Calculated properties

Calculations on CaHSCl (P63mc, hexagonal) with HSE06 yield a calculated E_g of 5.29 eV. Calculations on Cs2H2FCl3 (Fmm2, orthorhombic) (+2.4% uniaxial strain along [100], other dimensions held) with r²SCAN yield an average nearest-neighbor distance of 1.944 angstrom, a distance from cesium to the closest atom in its first coordination shell of 3.531 angstrom and a first-shell Cs bond distance (max.) of 3.566 angstrom.